Computed values

* (11-20)-oriented TiIr2RhAl4 surface [R-3m], d_slab = 6.4 Å: r2SCAN meta-GGA (remark: not the ground state) surface energy 1.78 J m⁻²